D019 Fe3Sn (P63/mmc), temperature: 300 / Boltzmann equation in r2SCAN (remark: without scattering by electrons or spins; metallic, and in good metals electrons carry most of the heat; the lattice part leaves out scattering by electrons, so may be too high) / average κ_L at 300 K (BTE, r2SCAN): 2.36 W/m-K / lowest principal lattice thermal conductivity at 300 K from the phonon Boltzmann equation with r2SCAN force constants: 1.96 W/m-K / κ_ph anisotropy ratio (max/min, 300 K, r2SCAN-BTE): 1.60
TiGeO4 (Cmmm), temperature: 300 / Boltzmann equation in r2SCAN / average κ_L at 300 K (BTE, r2SCAN): 18.99 W/m-K / lowest principal lattice thermal conductivity at 300 K from the phonon Boltzmann equation with r2SCAN force constants: 12.81 W/m-K / κ_ph anisotropy ratio (max/min, 300 K, r2SCAN-BTE): 2.16 / mean relative phonon linewidth at 300 K (BTE, r2SCAN): 2.34 % / coherence fraction κ_C/(κ_P + κ_C) at 300 K from r2SCAN BTE calculations: 2.55 %
lead tin telluride Pb3SnTe4 (Cmmm), temperature: 300 / Boltzmann equation in r2SCAN+rVV10 / average κ_L at 300 K (BTE, r2SCAN): 1.05 W/m-K / lowest principal lattice thermal conductivity at 300 K from the phonon Boltzmann equation with r2SCAN force constants: 1.00 W/m-K / κ_ph anisotropy ratio (max/min, 300 K, r2SCAN-BTE): 1.12 / mean relative phonon linewidth at 300 K (BTE, r2SCAN): 7.70 % / coherence fraction κ_C/(κ_P + κ_C) at 300 K from r2SCAN BTE calculations: 26.28 %
Al2Si2O7 (C2/c), temperature: 300, grain: 1000 / Boltzmann equation in r2SCAN / average κ_L at 300 K (BTE, r2SCAN): 21.39 W/m-K / lowest principal lattice thermal conductivity at 300 K from the phonon Boltzmann equation with r2SCAN force constants: 19.45 W/m-K / κ_ph anisotropy ratio (max/min, 300 K, r2SCAN-BTE): 1.20 / mean relative phonon linewidth at 300 K (BTE, r2SCAN): 0.75 % / coherence fraction κ_C/(κ_P + κ_C) at 300 K from r2SCAN BTE calculations: 2.55 % / κ_l,avg at T = 300 K and grain size d = 1000 nm from r²SCAN Boltzmann transport calculations: 17.75 W/m-K